Computed values

free-standing (001) slab of tetragonal (P42/nmc) Hf<sub>0.5</sub>Zr<sub>0.5</sub>O<sub>2</sub> with 3 cation layers, indexed on a 3.6 × 3.6 × 5.2 Å cell, Hf and Zr in alternate planes, bare by r²SCAN+rVV10 (remark: not checked against measurements; the k-mesh can miss a band edge) → electron affinity (EA) based on the bulk conduction band edge, averaged over the top and bottom surfaces 3.18 eV
amorphous In-Ga-Zn oxide (In:Ga:Zn = 1:3:6), Zn atom (bonded to 4 O; 3.70 Å from the defect) at an O vacancy (charge +2; the missing O was bonded to 1 Ga and 2 Zn; nearest metals Zn at 1.9 Å, Ga at 2.4 Å, Zn at 2.5 Å, Ga at 2.8 Å and Zn at 3.6 Å) by r2SCAN meta-GGA (remark: such values missed their lab check; a learned potential made the glass) → C_Q (e²qQ/h) of ⁶⁷Zn 32.7 MHz, asymmetry parameter of the nuclear quadrupole interaction 0.64
HfO<sub>2</sub>:Ta,N (Pbcn, Ta cation fraction 3.12%, N anion fraction 1.56%), stress-free, one quasi-random Hf31TaO63N cell by HSE06 on r²SCAN+rVV10 geometries (remark: not checked against measurements) → theoretical band gap (counting any defect levels) 5.35 eV
clean Cu(111) surface, O atom (bonded to H and S) of intact adsorbed MeSO3H, coverage 1.14 per nm² by PBEsol ΔSCF on r²SCAN+rVV10 geometries (remark: not checked against measurements) → core-level O 1s binding-energy shift (relative to O bonded to H and S in gaseous MeSO3H, after adding the adsorbate-free surface's work function) -2.21 eV
otherwise Cl-covered Si(001) with a (2×1) reconstruction, reaction H* + H* → H2(g) (recombinative desorption) at the two atoms of one dimer (Ge-H and Ge-H), 2.36 nm² cell by transition-state theory on HSE06-D3(BJ)//r²SCAN+rVV10 (remark: r2SCAN+rVV10 missed its lab check on barriers) → log10 of the rate constant in s⁻¹ at 400 °C -2.9, log10 of the rate constant in s⁻¹ at 600 °C 0.9, log10 of the rate constant in s⁻¹ at 800 °C 3.3, log10 of the rate constant in s⁻¹ at 1000 °C 4.9
SiO<sub>2</sub> (amorphous, OH coverage 4.1 nm⁻²), reaction O-H* + Si2H6 → O-SiH2(SiH3)* + H2 (first ligand exchange), 1.45 nm² cell by rev-vdW-DF2//r²SCAN+rVV10 (remark: not checked against measurements; one patch of a glass that a learned potential made) → E(pre-reaction complex) − E(surface) − E(gas-phase reactant) -0.55 eV, ΔE<sub>rxn</sub> (separated reactants → separated products) -1.02 eV, reaction energy from separated reactants to separated products at the most favorable site found -1.04 eV, energy of reaction with all products still adsorbed, relative to the isolated reactants -1.06 eV, desorption energy of the gaseous byproduct 0.05 eV
Mo(CH3)Cl adsorbed on Mo(321) by RPBE//rev-vdW-DF2 (remark: the same calculation in rev-vdW-DF2 missed its lab check) → E<sub>f</sub> (vs. Mo(s), CH<sub>4</sub>(g), HCl(g), H<sub>2</sub>(g)) -0.89 eV
Al-terminated θ-CuAl2(110) / about 10 Å of melt-quenched TiN / Al-terminated θ-CuAl2(110) junction, the lowest in energy of 3 small samples, listed from the bottom up, close-packed rows parallel by PBEsol + Landauer transport (remark: the same calculation in r2SCAN missed its lab check on sharp joins of pure metals; a learned potential made the glass; may not be converged) → specific resistance (resistance × area) 4.69 fΩ m², ⟨R⟩, average electron reflection probability 81.0 %, area-normalised Landauer conductance, G/A 0.1730 ×10¹⁵ S/m²
Si(100)-2×1 fully covered by Cl-Si-Si-Cl dimers, one impact of a neutral 50 eV Ar atom, incident along the normal, aimed at a point 0.1 Å from the highest atom, which is Cl, on a line that passes 0.10 Å from Cl 1.9 Å above the top and 0.67 Å from Si at the top, slab at 0 K by r²SCAN molecular dynamics (remark: not checked against measurements; one trajectory, not a mean) → E<sub>kin</sub>(reflected Ar) 0.47 eV, retained energy fraction of reflected Ar 0.9 %, off-normal exit angle of the reflected Ar projectile 41 °, deflection angle of the reflected Ar from its incoming direction 139 °
amorphous Ga<sub>2</sub>O<sub>3</sub>, Ga atom (neighbours O at 1.85, 1.85 and 1.89 Å; nearest metal Ga at 2.82 Å; 1.41 Å from the defect) with the most spin in its sphere at an O vacancy holding one H (charge 0; as H on metal; the missing O was bonded to 3 Ga; nearest metals Ga at 1.4 Å, Ga at 1.8 Å, Ga at 2.6 Å, Ga at 3.4 Å and Ga at 3.5 Å) by r2SCAN meta-GGA (remark: not checked against measurements; a learned potential made the glass; this method's Ga and In couplings were 30 to 70% too small in two measured radicals; the isotropic part lacks core polarization; this form is never the stable one in HSE06) → isotropic hyperfine parameter for ⁶⁹Ga 2158 MHz, principal value of A(⁶⁹Ga) with the smallest magnitude 2087 MHz, ⁶⁹Ga hyperfine tensor eigenvalue of second-largest magnitude 2093 MHz, principal ⁶⁹Ga hyperfine coupling constant of largest magnitude 2295 MHz
Au3Cd (Pm-3m), (001) top surface, current in that plane and perpendicular to [100], single crystal with fully diffuse surfaces by r²SCAN + a Boltzmann size-effect model (remark: not checked against measurements; its bulk resistivity comes from a calculation that missed its lab check) → ρ<sub>film</sub> (5 nm, 295 K) 13.7 μΩ·cm, ρ<sub>film</sub> (10 nm, 295 K) 10.2 μΩ·cm, ρ<sub>film</sub> (20 nm, 295 K) 8.18 μΩ·cm
amorphous In-Zn mixed oxide with a molar In-to-Zn ratio of 1:1, In atom (bonded to 4 O at 2.07 to 2.11 Å), defect-free, quenched sample 2 by LAK on r²SCAN geometries (remark: such values missed their lab check, which had only other elements; a learned potential made the glass) → quadrupole coupling constant C_Q of ¹¹⁵In 230 MHz
germanium (Ge), substitutional Ni, net spin 1 μB at charge -1 and 2 μB at charge -2 by HSE06 hybrid DFT (remark: the spin is unsure; from an extrapolated curve; such barriers missed their lab check, and real ones can be far lower) → height of the crossing point above the initial-state minimum in the configuration coordinate diagram, hole capture at q = -2 0.45 eV
(10-10) face of beta-Si<sub>3</sub>N<sub>4</sub> bearing 4.5 NH<sub>2</sub> and 4.5 NH species per square nanometre, surface N atom (bonded to 3 Si; 2.4 Å below the surface's top heavy atom; one of 12 alike) by PBEsol ΔSCF on r²SCAN+rVV10 geometries (remark: its lab check passed, but had no case like this) → N 1s binding energy (referenced to the vacuum level, calibrated to one measured line) 401.64 eV, N 1s core-level shift with respect to the substrate line 0.17 eV
paratellurite (tellurium dioxide), substitutional As on the Te site, with the pure elements as reservoirs by rev-vdW-DF2 with HSE06 band edges (remark: not checked against measurements) → ΔH<sub>f</sub> (E<sub>F</sub> = E<sub>VBM</sub> + E<sub>g</sub>/2) -0.12 eV, q minimizing the formation energy E<sub>f</sub>(q) at E<sub>F</sub> = E<sub>g</sub>/2 above the VBM -1 e
dissociative electron capture by gaseous MgF(NH<sub>2</sub>) to give Mg(NH<sub>2</sub>)⁻ and atomic fluorine by PBE0-D3(BJ)//ωB97X-D3(BJ) (remark: not checked against measurements) → thermochemical threshold at 0 K 4.83 eV